Simulation summary

compound & space group & theory & atomic volume [Å^3/atom] \\
\hline
YThSi$_2$ & Pmma & DFT (r2SCAN) & 23.2 \\